Computed values

2H-molybdenum(IV) telluride (P = 1.5 GPa) was studied in LDA (VWN), where its m_e* equals 0.45 m_0. Within r2SCAN meta-GGA, rutile hafnium(IV) oxide is found to have a calculated band-gap energy of 4.37 eV. Experiment gives HfO2 (phase not stated) a band gap of 6.0 eV (gate dielectric).